- orthorhombic PrZr2F11 in No. 72: r²SCAN mean Bader charge (Pr) 2.50 e, mean Bader charge (Zr) 2.92 e, mean Bader charge (F) -0.76 e
- monoclinic C7HClKNO4 in No. 14: r2SCAN+rVV10 quadrupole coupling size (N) 3.54 MHz, highest NQR line (N) 3.00 MHz, field gradient Vzz (H) 2.75 ×10²¹ V/m², field gradient's asymmetry (H) 0.09, quadrupole coupling size (H) 0.190 MHz, highest NQR line (H) 0.147 MHz